Simulation summary

* gaseous ScF2, name: scandium difluoride: ωB97M-V//ωB97X-D3(BJ) Sc 4s character of the vertically ionized orbital 59 %, Sc 3d character of the vertically ionized orbital 25 %, hole-orbital weight outside the occupied free-atom shells (vertical ionization) 15 %, r_rms (ionized orbital, vertical ionization) 1.8 Å